First-principles data

Crystal, Space group, Case, Theory, Cell volume per atom [Å3/atom]
MgBe2P2, P-3m1, -, r2SCAN, 14
Sc3SnC, Pm-3m, -, LAK, 19
SrCaO2, P4/mmm, -, WC, 15
SnSi4C, Imm2, at 12 GPa, r2SCAN+SOC, 17
V2MoCr, Cmmm, -, vdW-DF2, 14
KBr2, R-3m, -, MACE-MPA-0+D3(BJ) (machine-learned potential), 43
NaPbTeF, P4/nmm, at 6 GPa, PET-OMat-S+D3(BJ) (machine-learned potential), 21
Ta2AuZn, Cmm2, -, TM, 17